Within HSE06 hybrid DFT, LiCl2 (P-1) is found to have a calculated smallest direct gap of 4.199 eV.

K2CdSiS3Te (Cm) was studied in rev-vdW-DF2 (remark: doubtful: it includes the strain energy of another functional's geometry), where its formation energy equals -0.9 eV per atom.

Within TPSS, Li3Ba2SrP3 (R32) (remark: doubtful: it includes the strain energy of another functional's geometry) is found to have an energy of mixing from LiSrP and LiBaP in the P-6m2 structure of 6.817 meV/atom.

Within MS-PBEl, Li2CaOSe (P4/mmm) is found to have an electron effective mass of 0.42 electron masses.

Within r2SCAN meta-GGA, MgGa2SiN4 (I-42m) (-3% biaxial strain in the (001) plane) is found to have a lowest optical phonon at the zone centre (negative if imaginary) of 212.7 cm⁻¹, a mean lattice thermal conductivity at 300 K of 100.7 W/(m K), a lattice thermal conductivity across the c axis at 300 K of 102.7 W/(m K), a lattice thermal conductivity along the c axis at 300 K of 96.71 W/(m K) and a mean lattice thermal conductivity at 300 K with a single isotope of each element of 108.9 W/(m K).

Within r2SCAN+D4, In2B5P3As4 (R3m) (remark: doubtful: it includes the strain energy of another functional's geometry) is found to have a formation energy of 0.0 eV per atom.

Within HSE06 hybrid DFT, VPd (Pmma) (-0.75% uniaxial strain along [100]) (remark: without LO-TO splitting) is found to have a highest zone-center phonon of 235 cm⁻¹.

CuRh2Zn (I-4m2) was studied in r2SCAN meta-GGA, where its formation energy equals -0.1 eV per atom.

AuBGeO4 (I-4) was studied in DFT (PBEsol) (remark: doubtful), where its hole mass (harmonic mean over directions) equals 2.782 m_e.

Na2CdSnTe4 (I-4) was studied in DFT (PBEsol), where its lowest optical phonon at the zone centre (negative if imaginary) equals 21.28 cm⁻¹.

beta-W (under biaxial strain of +1.2% in the (110) plane) was studied in HSE06 hybrid DFT, where its calculated band gap equals 0.0 eV. In the lab, unstrained W (β, Pm-3n) shows a band gap of 0 eV (a metal, no gap).

TiMoC (R-3m) was studied in r2SCAN meta-GGA, where its calculated band gap equals 0.0 eV.